Calculated properties

ωB97M-V/SMD//B3LYP-D4 with no outer waters gives aqueous [Ga(C10H8N2)(H2O)4]³⁺ (octahedral, singlet, ligand bound by 2 ring N; ligand, in any protonation state: 2,2′-bipyridine) a lowest Wiberg bond order from Ga to the ligand's ring N of 0.44, a highest Wiberg bond order from Ga to the ligand's ring N of 0.45, a smallest WBI between Ga and a coordinated water molecule of 0.38 and a WBI_max(Ga–OH₂) of 0.40.